Calculated properties

1. non-crystalline InGaZnO$_{4}$ formed by cooling at 270 kelvin per picosecond, Zn atom (bonded to 5 O; to 4 O without the defect; 2.56 Å from the defect) at interstitial H (charge +1; as a hydroxyl; nearest metals Zn at 2.2 Å, Ga at 2.4 Å, Zn at 2.6 Å, Zn at 2.7 Å and In at 2.7 Å): LAK on r2SCAN geometries (remark: such values missed their lab check; a learned potential made the glass) quadrupole coupling C_Q of ⁶⁷Zn 12.1 MHz